| Crystal | Symmetry | Method | Average electron effective mass [m_0] |
|---|---|---|---|
| BiMgO(PO4) | P21/c | r2SCAN meta-GGA | 1.40 |
| CuInTi4Se8 | R3m | r2SCAN meta-GGA | 6.70 |
| Ca6PtO8 | Fm-3m | r2SCAN meta-GGA | 0.83 |
| Rb2MgHf2O6 | R-3 | r2SCAN meta-GGA | 0.57 |
| AgAt | F-43m | r2SCAN+rVV10 | 0.10 |
| C17H26N2O9 | P1 | r2SCAN+rVV10 | 14.00 |
| Rb3CuNi2F9 | C2/m | r2SCAN+U | 4.40 |
| LiTlCo2F8 | Cmmm | r2SCAN+U | 0.76 |